single aluminum adatom on the silicon (100)-(2×1) surface with one hydrogen atom bonded to every dimer atom by transition-state theory on HSE06//r2SCAN+rVV10 with r2SCAN+rVV10's prefactor (remark: the same calculation in r2SCAN+rVV10 missed its lab check on barriers) => site-to-site jump frequency per path along the second-easiest direction at 25 °C 2.6e+08 s⁻¹, site-to-site jump frequency per path along the second-easiest direction at 100 °C 1.7e+09 s⁻¹, site-to-site jump frequency per path along the second-easiest direction at 250 °C 1.4e+10 s⁻¹, site-to-site jump frequency per path along the second-easiest direction at 400 °C 4.4e+10 s⁻¹
clean InAs(110) with adsorbed H2O, coverage 0.64 × 10¹⁴ cm⁻², molecular state by r2SCAN+rVV10 => shortest bond from adsorbate O to surface In 2.38 Å, maximum change in O–H bond length upon adsorption 0.015 Å
vapor-phase conversion of RhCl(PF3) and N2O to RhOCl(PF3) and N2 via oxygen transfer by ωB97M-V//ωB97X-D3(BJ) (remark: this method missed its lab check on transition metals' reaction enthalpies) => 298 K reaction enthalpy -147.4 kJ mol⁻¹, Gibbs free energy of reaction at 100 °C and 1 bar -150.1 kJ mol⁻¹, Gibbs free energy of reaction at 200 °C and 1 bar -150.9 kJ mol⁻¹, Gibbs free energy of reaction at 300 °C and 1 bar -151.7 kJ mol⁻¹, Gibbs free energy of reaction at 400 °C and 1 bar -152.7 kJ mol⁻¹
amorphous InGaZnO4 (cooled at 270 K/ps), O atom (bonded to 2 Ga and 1 Zn; 3.22 Å from the defect) at an O vacancy (charge 0; the missing O was bonded to 1 In and 2 Zn; nearest metals Zn at 1.7 Å, Zn at 1.7 Å, In at 2.5 Å, Ga at 3.6 Å and Zn at 3.6 Å) by r2SCAN (remark: such values missed their lab check; a learned potential made the glass) => C_Q(¹⁷O) 5.00 MHz, η (EFG) 0.33
clean MgO(100), surface Mg atom (bonded to 5 O, and to W of the adsorbate; level with the adsorbate-free surface's top heavy atom) beside intact adsorbed W(CO)6, areal coverage of 0.71 per square nanometer by PBEsol ΔSCF on r2SCAN+rVV10 geometries (remark: its lab check passed, but had no case like this; its calibration, in a metal, may not carry over) => Mg 2p3/2 core-electron binding energy (CEBE) from the adsorbate-free substrate's vacuum level on a scale anchored to one measured line 53.61 eV
F on O's site in a stack of amorphous Ta2O5 between TiN(001) electrodes with 5.2 more O per nm², 2.0 Å from the electrode's outer plane at interface 1, at a site bonded to 1 Ta + 1 Ti, 8.6×10¹³ per cm² by HSE06 (remark: one site in one model; not checked against measurements) => defect formation energy, E_F set by the metal electrode, μ from the total energies of the F2 and O2 molecules -0.52 eV
adsorbate-free GaAs(110), reaction Zn(CH3)2(g) → ZnCH3* + CH3* (dissociative adsorption; ZnCH3 goes to the As atom and CH3 to the Ga atom) at two top atoms that surface each other across a trough (bare Ga and bare As), periodic surface cell, 1.35 nm² by ωB97M-V//r2SCAN+rVV10 (remark: not checked against measurements) => adsorption energy prior to reaction, negative for binding -0.68 eV, energy change on going from the separated reactants to the product -0.88 eV
surface step MoO2(CH3)Cl* + H* → MoO2Cl* + CH4* on the (110) face of molybdenum by rev-vdW-DF2 (remark: this method puts whole depositions too far uphill) => ΔE_rxn (species adsorbed separately) 0.41 eV
wurtzite AlN (No. 186), point defect Zr_Al, spin state with total moment 0 μB for defect charge +1 and 1 μB for defect charge 0 by DD-r2SCAN (remark: such values missed their lab check) => emission FWHM at 0 K for hole capture in charge state 0 0.52 eV
Ru(0001) (clean surface), reaction AlCl3 → AlCl2* + Cl* at a full inhibitor layer of (dimethylamino)trimethylsilane (bound by SiMe3(NMe2) → SiC5H14N* + ½ H2; 1.9 per nm²), in-plane cell area 1.57 nm², pressure of the gas 10 Pa by transition-state theory on rev-vdW-DF2//r2SCAN+rVV10 (remark: not checked against measurements; from a constrained structure, not a true saddle; the inhibitors move aside, over an unknown barrier; the top may be a constrained point on the way into the layer; with estimated vibrations) => Arrhenius activation energy E_a with the adsorbed state as initial state, T = 250 °C 1.69 eV, log10 of the surface reaction rate constant relative to the adsorbed state, k in s⁻¹, T = 250 °C -2.8, log10(k_−1/s⁻¹) for the reverse step at 250 °C -8.2, log10 γ (γ = reaction probability per collision) at 250 °C -7.9
gaseous GaMe2(CF3), name: dimethyl(trifluoromethyl)gallium by B2GP-PLYP-D3(BJ)//ωB97X-D3(BJ) => vertical ionization potential 10.36 eV
decomposition of chemisorbed or physisorbed CH3CH to surface-bound CH3C and H on Al/Rh-terminated RhAl(110) by harmonic transition-state theory on RPBE//rev-vdW-DF2 => base-10 logarithm of the forward reaction rate constant in s⁻¹ at 200 °C 7.4, base-10 logarithm of the forward reaction rate constant in s⁻¹ at 300 °C 8.4, base-10 logarithm of the forward reaction rate constant in s⁻¹ at 400 °C 9.2, log10 of the reverse rate coefficient in s⁻¹ per surface site at 300 °C, for unit coverages of the reacting species 5.1
pair of neutral Cr and Nb atoms in vacuum, lowest electronic state found, unrestricted calculation by scalar-relativistic r2SCAN (remark: spin-contaminated, so the true ground state's may differ) => twice the total spin projection (2S_z) at 1.8 Å 1, twice the total spin projection (2S_z) at 2 Å 1
TiO2 in the rutile structure with Sn occupying 1 of the Ti sites in 8 formula units, Cm phase, epitaxially strained in the (110) plane to match RuO2, ideal rutile parent axes ordered a ≤ b by PBEsol (remark: not checked against measurements; functionals disagree on whether it's polar; undoped rutile TiO2 comes out much too soft; includes local shifts around the defects) => average a-axis polar displacement of titanium atoms 0.007 Å, polar displacement parallel to b averaged over titanium sites 0.007 Å, average polar displacement of Ti along c 0.013 Å
monoclinic HfO2 (No. 14), point defect N_i, charge +3, C1 symmetry, local vibrational mode: the 3rd highest of 3 by r2SCAN => fractional contribution to the kinetic energy of the mode from one oxygen atom located 1.26 Å from the defect nitrogen 0.45, fractional contribution to the kinetic energy of the mode from one oxygen atom located 1.28 Å from the defect nitrogen 0.42, proportion of the vibrational mode's kinetic energy localised on the nitrogen of the defect 0.10
intermetallic CuAl2 (301) surface (No. 140), outer planes as cut: Cu/Al/Al/Cu at depths of 0.0/0.4/0.5/0.9 Å, axes: 6.0 × 6.0 × 4.9 Å by RPBE//rev-vdW-DF2 (remark: not checked against measurements) => surface energy γ (at mid-range chemical potentials) 1.24 J m⁻²
monoclinic ZrO2 (No. 14), point defect Cr_Zr, spin state with total moment 3 μB for defect charge -1 and 4 μB for defect charge -2 by HSE06 => (−/2−) level relative to the valence band maximum 4.37 eV, (−/2−) level's depth below the conduction band minimum 0.92 eV
SiH2Cl2 + HN(CH3)2 → SiHCl2N(CH3)2 + H2 (gas-phase protonolysis) by PW6B95-D3(BJ)//ωB97X-D3(BJ) (remark: the same calculation in ωB97M-V missed its lab check on activation energies) => enthalpy barrier at 298 K with respect to the free reactants on the singlet potential energy surface 112.8 kJ mol⁻¹
gaseous SeCl(NH2), name: amidochloroselenium by binary-encounter-Bethe (BEB) theory on Hartree-Fock orbitals with an ωB97M-V threshold (remark: not checked against measurements) => maximum total electron-impact ionization cross section 9.64 Å², energy of the electron-impact ionisation cross-section maximum 68 eV
Cl atom adsorbed on bare ZrN(100), surface concentration 0.73E14 cm-2 by RPBE (remark: the same calculation in r2SCAN+rVV10 missed its lab check; the program warned about an electronic state) => E_slab+ads − E_slab − E_ads,free -4.30 eV, adsorption energy E_ads, with ½ E(Cl2) as the adsorbate reference -3.01 eV
rutile GeO2 (No. 136), point defect Hf_Ge, lowest-energy configuration for each charge state by HSE06 (remark: not checked against measurements) => lowest eigenvalue of the elastic dipole tensor in charge state 0 (positive for lattice expansion) 10.8 eV, second-largest principal component of the elastic dipole tensor for charge state 0 (positive if the defect expands the lattice) 18.2 eV, maximum eigenvalue of the elastic dipole tensor P_ij for q = 0 (positive = expansive) 22.1 eV
clean Si(001)-2x1, reaction SiHCl3(g) → SiCl3* + H* (dissociative adsorption; SiCl3 goes to the Ge atom and H to the Si atom) at the two atoms of one dimer (bare Si and bare Ge), periodic surface cell, 2.36 nm² by transition-state theory on rev-vdW-DF2//r2SCAN+rVV10 (remark: r2SCAN+rVV10 missed its lab check on barriers) => log10 of the reaction rate per free site in s⁻¹ from the gas at 1 Torr and 400 °C 0.4, log10 of the reaction rate per free site in s⁻¹ from the gas at 1 Torr and 600 °C 0.7, log10 of the reaction rate per free site in s⁻¹ from the gas at 1 Torr and 800 °C 0.8, log10 of the reaction rate per free site in s⁻¹ from the gas at 1 Torr and 1000 °C 1.0, log10 k_ads→TS (k in s⁻¹) at 400 °C 8.6, log10 k_ads→TS (k in s⁻¹) at 600 °C 9.3
clean TiN(100), TiCl4 adsorbed on a full inhibitor layer of butanethiol (bound by BuSH → C4H9S* + ½ H2; 5.6 per nm²), less one molecule per cell,, simulation cell cross-section 1.78 nm² by transition-state theory on r2SCAN+rVV10 (remark: not checked against measurements; its electronic state is in doubt; the reference layer relaxed to a lower form; with estimated vibrations) => Arrhenius activation energy for molecular desorption (250 °C) 0.35 eV, lg(A/s⁻¹) for desorption of the undissociated molecule, T = 250 °C 16.2, base-10 logarithm of the rate constant for desorption of the intact molecule in s⁻¹ at 150 °C 12.0, base-10 logarithm of the rate constant for desorption of the intact molecule in s⁻¹ at 250 °C 12.9
Te adatom defect in free-standing monolayer MoTe2 (2H phase) by dielectric-dependent range-separated hybrid r2SCAN (remark: a charge is only barely stable) => lowest-energy charge state for a mid-gap Fermi level 0.00 e, maximum stable defect charge q_max 0.00 e, q_min (stable charge states) -1 e